First-principles data

cubic MgZn3Se4 (space group P-43m, no. 215), Ba_Zn, an ordered alloy
functional: DD-RSH-CAM
minimum Ba–Se interatomic distance in charge state +1: 2.94 Å
displacement of Ba from the lattice site in charge state +1: 0.77 Å
minimum Ba–Se interatomic distance in charge state 0: 2.99 Å
displacement of Ba from the lattice site in charge state 0: 0.10 Å